Simulation summary

crystal	case	theory	remark	result
a-Al2O3 with an OH site density of 7.2 sites/nm²	reaction OctSH → C8H17S* + H* (by S-H scission; OctSH = 1-octanethiol), 2.22 nm² cell	r2SCAN+rVV10	one patch of a glass that a learned potential made; the slab has a lower form	newly formed H-O bond length in the product 1.01 Å; newly formed S-Al bond length in the product 2.29 Å
a-HfO2 with an OH site density of 6.7 sites/nm²	reaction AcOH → OAc* + H* (by O-H scission; AcOH = acetic acid), 1.19 nm² cell	r2SCAN+rVV10	one patch of a glass that a learned potential made; other bonds change too	newly formed H-O bond length in the product 0.98 Å; newly formed O-Hf bond length in the product 2.26 Å
a-TiO2 with an OH site density of 4.1 sites/nm²	reaction C4H9S* → C4H8 + S* + H* at a full inhibitor layer of butanethiol (bound by BuSH + OH* → C4H9S* + H2O; 2.7 per nm²), 1.46 nm² cell	r2SCAN+rVV10	one patch of a glass that a learned potential made; other bonds change too	newly formed H-O bond length in the product 0.97 Å
methylated amorphous SiO2 with 2.8 Si-CH3/nm² and 1.4 OH/nm² (model of SiOCH)	reaction iPrOH → OiPr* + H* (by O-H scission, opening one of the surface's Si-O bonds; iPrOH = isopropanol), 1.45 nm² cell	r2SCAN+rVV10	one patch of a glass that a learned potential made; the slab may have a lower form	newly formed H-O bond length in the product 0.98 Å; newly formed O-Si bond length in the product 1.64 Å